{"formula": "trigonal ScPd2AgGa2", "sg": "P-3m1", "xc": "HSE06", "remark": "doubtful: it includes the strain energy of another functional's geometry", "heat of formation [eV per atom]": -0.71}
{"formula": "Nb2GeC MAX phase", "sg": "P63/mmc", "xc": "PBEsol", "heat of formation [eV per atom]": -0.64}
{"formula": "GeSi3", "sg": "I-42d", "xc": "GFN1-xTB (tight binding)", "volume [Å3/atom]": 22.6}
{"formula": "FeNi5", "sg": "Cmmm", "xc": "HSE06", "remark": "without LO-TO splitting", "highest optical phonon frequency at Γ [cm^-1]": 283}
{"formula": "tetragonal AgCd2GaTe4", "sg": "I-42m", "xc": "PET-OMat-S (machine-learned potential)", "Hill shear modulus [GPa]": 14.58, "Hill Young's modulus EH [GPa]": 38.65, "c11 [GPa]": 49.38, "c12 [GPa]": 31.35, "c13 [GPa]": 30.94, "c33 [GPa]": 47.04}
{"formula": "tetragonal Ti3InSi2", "sg": "P4/mmm", "xc": "PBEsol", "lowest optical-branch frequency at the BZ center (negative for an imaginary mode) [cm^-1]": 83.56}
{"formula": "rhombohedral Ba2LiO2Br", "sg": "R-3m", "xc": "r²SCAN+D4", "average electron effective mass [m₀]": 0.51}
{"formula": "orthorhombic Nd2Ni2Ga", "sg": "Immm", "xc": "PBEsol+DMFT", "largest local d moment surviving at long times in the paramagnet [μB]": 0.050, "largest instantaneous d-shell moment m_inst [μB]": 1.012, "quasiparticle mass renormalization": 1.122}
{"formula": "trigonal NbPtS2Se2", "sg": "P-3m1", "xc": "BEEF-vdW", "remark": "doubtful: it relaxed to a cell whose proportions differ from the given one's by over 8%", "density of electronic states g(E) within roughly 0.2 eV on either side of the Fermi level [states/eV per atom]": 0.505, "Hill shear modulus [GPa]": 13.25, "Hill Young's modulus EH [GPa]": 33.27, "c11 [GPa]": 104.0, "c12 [GPa]": 28.70, "c13 [GPa]": 5.59}
{"formula": "triclinic MgGaAlSeS2Te", "sg": "P1", "case": "+1.6% biaxial strain in the (001) plane", "xc": "r²SCAN+SOC", "calculated bandgap energy [eV]": 2.49}
{"formula": "orthorhombic Zr2ZnIn", "sg": "Cmmm", "xc": "PET-OMAD-S (machine-learned potential)", "volume [Å3/atom]": 19.6}
{"formula": "rhombohedral Ni3SeO5", "sg": "R3", "xc": "optB88-vdW", "remark": "doubtful: it includes the strain energy of another functional's geometry", "alloy formation enthalpy from the P-3m1 parent compounds NiO2 and NiSe2 [meV per atom]": 95.33}
{"formula": "tetragonal CuAl5", "sg": "P4/mmm", "xc": "PBEsol", "polarization-averaged intraband plasma energy [eV]": 9.976, "Drude plasma frequency for light polarized in the basal plane [eV]": 10.36, "c-axis Drude plasma frequency [eV]": 9.151, "direction-averaged ρλ [10⁻¹⁶ Ω m²]": 6.388, "ρλ perpendicular to the c-axis [10⁻¹⁶ Ω m²]": 6.043, "c-axis resistivity–mean free path product [10⁻¹⁶ Ω m²]": 7.213}
{"formula": "tetragonal Y2SiMoO8", "sg": "I-4", "case": "+2.4% biaxial strain in the (001) plane", "xc": "r²SCAN+D3(BJ)-ATM", "elastic strain energy [meV per atom]": 13.34, "average in-plane stress (σxx + σyy)/2 (tensile > 0) [GPa]": 7.399}
{"formula": "CsLaSe2", "sg": "P-3m1", "xc": "PET-OMat-S (machine-learned potential)", "remark": "without LO-TO splitting", "highest optical phonon frequency at Γ [cm^-1]": 155}
{"formula": "LiNbO3-type ZnTiO3", "sg": "R3c", "case": "+3% biaxial strain in the (0001) plane, other dimensions held", "xc": "LDA", "elastic strain energy [meV per atom]": 27.18, "average in-plane stress (σxx + σyy)/2 (tensile > 0) [GPa]": 14.11}
{"formula": "orthorhombic CaMg2CdO4", "sg": "Cmmm", "xc": "SG4", "bulk modulus B [GPa]": 139}
{"formula": "platinum", "case": "+1% uniaxial strain along [111]", "xc": "SCAN+rVV10", "density of electronic states g(E) within roughly 0.2 eV on either side of the Fermi level [states/eV per atom]": 1.607, "⟨vF⟩ [10⁵ m/s]": 4.700, "polarization-averaged intraband plasma energy [eV]": 9.390, "Drude plasma frequency for light polarized in the basal plane [eV]": 9.505, "c-axis Drude plasma frequency [eV]": 9.154, "direction-averaged ρλ [10⁻¹⁶ Ω m²]": 3.457, "experiment": "unstrained Pt (Fm-3m): plasma energy 5.1 eV; unstrained Pt (fcc, Fm-3m): plasma energy 5.15 eV (optical)"}
{"formula": "ZnSiN2", "sg": "R3m", "xc": "PBEsol", "remark": "doubtful", "static relative permittivity": 10.9}
{"formula": "Na2InGaH4", "sg": "Amm2", "case": "+1.6% uniaxial strain along [001]", "xc": "HSE06", "lowest optical-branch frequency at the BZ center (negative for an imaginary mode) [cm^-1]": -42.36}
{"formula": "monoclinic BaLaI5", "sg": "C2/c", "xc": "r²SCAN+D3(BJ)", "remark": "doubtful: it includes the strain energy of another functional's geometry", "heat of formation [eV per atom]": -2.15}
{"formula": "Ga3B4Sb7", "sg": "R3m", "xc": "r2SCAN", "heat of formation [eV per atom]": 0.25}
{"formula": "BaSrBeAs2", "sg": "Cmc21", "xc": "r2SCAN", "bulk modulus B [GPa]": 41}
{"formula": "monoclinic In3Bi3S2Se2Te5", "sg": "Cm", "xc": "optB86b-vdW", "remark": "doubtful: it includes the strain energy of another functional's geometry", "alloy formation enthalpy from the C2/m parent compounds Bi6S2Se2Te5 and In6S2Se2Te5 [meV per atom]": 10.96}
{"formula": "Te2Se", "sg": "R3m", "case": "-2.4% biaxial strain in the (0001) plane", "xc": "HSE06+D3(BJ)", "calculated bandgap energy [eV]": 0.78}
{"formula": "Cs3AgMoWO8", "sg": "P3m1", "xc": "HSE06", "volumetric mass density [g/cm^3]": 5.105, "mean nearest-neighbour distance [Å]": 2.096, "unit-cell edge length a [Å]": 6.426, "c [Å]": 8.317, "average distance from the Ag site to its 6 nearest neighbors [Å]": 2.610}
{"formula": "BaSn2", "sg": "Imma", "xc": "PBEsol", "volumetric mass density [g/cm^3]": 6.409, "mean nearest-neighbour distance [Å]": 3.212, "unit-cell edge length a [Å]": 4.988, "cell parameter along the b axis [Å]": 7.875, "c [Å]": 9.888, "average distance from the Sn site to its 4 nearest neighbors [Å]": 3.102}
{"formula": "orthorhombic CN", "sg": "Pnnm", "case": "+1% biaxial strain in the (010) plane", "xc": "PBEsol", "elastic strain energy [meV per atom]": 3.676, "average in-plane stress (σxx + σyy)/2 (tensile > 0) [GPa]": 9.941}
{"formula": "orthorhombic Ta4ZnPd5", "sg": "Cmmm", "xc": "PET-OMat-S (machine-learned potential)", "bulk modulus B [GPa]": 173}
{"formula": "tetragonal AgCd2AlTe4", "sg": "I-42m", "case": "-1.5% biaxial strain in the (001) plane", "xc": "PBEsol", "elastic strain energy [meV per atom]": 2.040, "average in-plane stress (σxx + σyy)/2 (tensile > 0) [GPa]": -0.690}
{"formula": "half-Heusler YPdSb", "sg": "F-43m", "xc": "SevenNet-l3i5 (machine-learned potential)", "volume [Å3/atom]": 24.1}
{"formula": "trigonal MgYPt2Si2", "sg": "P-3m1", "xc": "PET-OMat-S (machine-learned potential)", "remark": "without LO-TO splitting", "highest optical phonon frequency at Γ [cm^-1]": 331}